Computed values

[sX-LDA] S2Sn (I-42d), (110)-oriented surface, slab thickness = 10.1 Å (remark: doubtful: it includes the strain energy of another functional's geometry): surface energy = 0.69 J/m2
[r2SCAN+D4] Hg3Zn2Te5 (Imm2), (100) surface, 6.7 Å film (remark: doubtful: it includes the strain energy of another functional's geometry): surface energy = 0.30 J/m2
[PBEsol+D3] BiLiSr (P4/nmm), (100)-oriented surface, slab thickness = 7.2 Å (remark: doubtful: it includes the strain energy of another functional's geometry): surface energy = 0.89 J/m2
[PBEsol] Al5CoNi2Ru2 (P4/mmm), (110)-oriented surface, slab thickness = 8.3 Å: surface energy = 2.15 J/m2
[r2SCAN+rVV10] NiRh4 (I4/mmm), (101)-oriented surface, slab thickness = 7.9 Å: surface energy = 3.00 J/m2
[HSE06] Rh7Ni2 (P-31m), (0001) surface, 12.8 Å film (remark: doubtful: it includes the strain energy of another functional's geometry): surface energy = 1.41 J/m2
[PBEsol] Zr2Mo3Ge4 (P21/c), (100) surface, 12.8 Å film: surface energy = 1.82 J/m2
[r2SCAN+rVV10] N2OZr8 (C2/m), (010)-oriented surface, slab thickness = 11.5 Å: surface energy = 2.38 J/m2
[LDA] NbRhRuSc (F-43m), (110)-oriented surface, slab thickness = 8.9 Å (remark: doubtful: it includes the strain energy of another functional's geometry): surface energy = 2.19 J/m2
[MACE-MPA-0 (machine-learned potential)] CoPt8 (I4/mmm), (100)-oriented surface, slab thickness = 16.5 Å: surface energy = 2.12 J/m2
[PET-OMat-S (machine-learned potential)] Bi2CaSn2 (R-3m), (10-11)-oriented surface, slab thickness = 11.6 Å: surface energy = 0.61 J/m2
[PET-OMat-S (machine-learned potential)] Ti2Rh (I4/mmm), (110) surface, 10.7 Å film: surface energy = 1.86 J/m2